{"compound": "AgSrO₂", "space_group": "P4/mmm, No. 123", "method": "PBEsol", "lattice constant a [Å]": 4.167, "lattice constant c [Å]": 3.342, "density [g/cm³]": 6.510, "mean distance to the nearest neighbour [Å]": 2.230}